## Zn4Al [I4/m]
DFT-r2SCAN results
formation energy per atom: 0.04 eV atom⁻¹

## Ho3WB7 [Cmcm]
DFT-r2SCAN results
formation energy per atom: -0.68 eV atom⁻¹